Simulation summary

HSE06 hybrid DFT gives a Pb atom occupying a Bi lattice site (Pb<sub>Bi</sub>) in LaBiRu<sub>2</sub>O<sub>6</sub> [R3] (1/4 substitution) (remark: doubtful: the cells may be in different spin or electronic states, so their differences needn't come from the stated change) an electronic DOS in a window of about ±0.4 eV centered on the Fermi energy of 0.335 states/eV per atom.
DFT (PBEsol) gives a neutral Hf-on-Pt antisite (site 1 of 5) in ScHf3Pt12 [P4/mmm] (32-atom cell) an electronic DOS in a window of about ±0.4 eV centered on the Fermi energy of 0.282 states/eV per atom.
r2SCAN+SOC gives a neutral La vacancy (V<sub>La</sub>) (13-fold site) in MgLa<sub>2</sub>Y [C2/m] (32 atoms per supercell) an electronic DOS in a window of about ±0.4 eV centered on the Fermi energy of 1.237 states/eV per atom.
optB88-vdW gives Ta<sub>2</sub>W<sub>2</sub>SSe<sub>7</sub> [P3m1] an electronic DOS in a window of about ±0.4 eV centered on the Fermi energy of 0.364 states/eV per atom.
rSCAN gives tungsten diphosphide (WP<sub>2</sub>) [Cmc2<sub>1</sub>] an electronic DOS in a window of about ±0.4 eV centered on the Fermi energy of 0.176 states/eV per atom.
HSEsol predicts that TiNb5 [C2/m] has an electronic DOS in a window of about ±0.4 eV centered on the Fermi energy of 1.183 states/eV per atom.
DFT (PBEsol) gives Ta<sub>2</sub>VMn<sub>3</sub> [P6<sub>3</sub>/mmc] an electronic DOS in a window of about ±0.4 eV centered on the Fermi energy of 1.313 states/eV per atom, a DOS spin polarization near E<sub>F</sub> of 10.33 % and a max. atomic spin moment m<sub>s</sub> of 0.634 Bohr magnetons.
HSE12s predicts that a Bi atom occupying a Ge lattice site (Bi<sub>Ge</sub>) in L12 Ni<sub>3</sub>Ge (1/8 substitution) has an electronic DOS in a window of about ±0.4 eV centered on the Fermi energy of 0.362 states/eV per atom.
vdW-DF3-opt2 gives Se substituting for Te (site 1 of 4) in Pt5PdTe12 [C2/m] (1 in 24) an electronic DOS in a window of about ±0.4 eV centered on the Fermi energy of 0.390 states/eV per atom.
r2SCAN+SOC predicts that P substituting for N (next to 3 Hf and 3 Nb) in HfNbN2 [P-6m2] (1 in 24) has an electronic DOS in a window of about ±0.4 eV centered on the Fermi energy of 0.282 states/eV per atom.
DFT (PBEsol) gives a neutral Pt vacancy (V<sub>Pt</sub>) in RuPt [P4/mmm] (32 atoms per supercell) an electronic DOS in a window of about ±0.4 eV centered on the Fermi energy of 1.320 states/eV per atom.
DFT-LDA predicts that a neutral Se vacancy (V<sub>Se</sub>) (next to 6 Sc) in CaSc<sub>4</sub>Se<sub>5</sub> [C2/m] (30 atoms per supercell) has an electronic DOS in a window of about ±0.4 eV centered on the Fermi energy of 0.556 states/eV per atom.
r2SCAN meta-GGA predicts that Pt substituting for Ir (11-fold site) in Zr2Ir3In2 [R-3m] (16.7% Pt) has an electronic DOS in a window of about ±0.4 eV centered on the Fermi energy of 0.342 states/eV per atom.
HSE06 hybrid DFT gives HfZr<sub>5</sub>N<sub>6</sub> [P-6m2] an electronic DOS in a window of about ±0.4 eV centered on the Fermi energy of 0.196 states/eV per atom.
DFT-LDA gives Sr<sub>2</sub>Pt<sub>4</sub>Ga<sub>3</sub>Sn [P-4m2] an electronic DOS in a window of about ±0.4 eV centered on the Fermi energy of 0.485 states/eV per atom.
vdW-DF2 gives Pt2Cu3Al2 [R3m] an electronic DOS in a window of about ±0.4 eV centered on the Fermi energy of 0.411 states/eV per atom.
DFT (PBEsol) predicts that SrIr<sub>2</sub>In<sub>2</sub> [P4/nmm] has an electronic DOS in a window of about ±0.4 eV centered on the Fermi energy of 0.443 states/eV per atom.
r2SCAN meta-GGA gives Ba substituting for La (20-fold site) in LaCo4B [P6/mmm] (1 in 6) an electronic DOS in a window of about ±0.4 eV centered on the Fermi energy of 0.791 states/eV per atom, a DOS spin polarization near E<sub>F</sub> of -55.11 %, a net spin magnetic moment per cell of 25.39 Bohr magnetons and a max. atomic spin moment m<sub>s</sub> of 1.949 Bohr magnetons.
r2SCAN meta-GGA gives NbPd6Zn [P4/mmm] an electronic DOS in a window of about ±0.4 eV centered on the Fermi energy of 0.467 states/eV per atom.
HSEsol predicts that MgHf<sub>2</sub>C [P6<sub>3</sub>/mmc] has an electronic DOS in a window of about ±0.4 eV centered on the Fermi energy of 0.474 states/eV per atom.
HSE06 hybrid DFT gives Hf<sub>3</sub>Si [Pm-3n] an electronic DOS in a window of about ±0.4 eV centered on the Fermi energy of 0.872 states/eV per atom.
DFT (PBEsol) gives a neutral Cu interstitial in BaCuSnSb [P21/m] (32-atom cell) an electronic DOS in a window of about ±0.4 eV centered on the Fermi energy of 0.391 states/eV per atom.
HSE12 gives Au substituting for Co in LaCo [R-3m] (1 in 14) (remark: doubtful: the cells may differ in a second way, such as a distortion that only some of them made, so their differences needn't come from the stated change) an electronic DOS in a window of about ±0.4 eV centered on the Fermi energy of 0.625 states/eV per atom.
TM predicts that Hf2IrAl8 [P4/mmm] has an electronic DOS in a window of about ±0.4 eV centered on the Fermi energy of 0.369 states/eV per atom.